Computed values

1. NaAlAsH in P6₃mc: MACE-MPA-0 (machine-learned potential) E_form -0.5 eV/atom
2. Ti₆GaSn in Pmm2: OFR2 (remark: doubtful: it includes the strain energy of another functional's geometry) E_form -0.3 eV/atom
3. PdSi₂ in Fm3̄m: r2SCAN E_form -0.1 eV/atom
4. Ca₅Bi₂OSe in P4/mmm: MACE-MPA-0 (machine-learned potential) E_form -1.6 eV/atom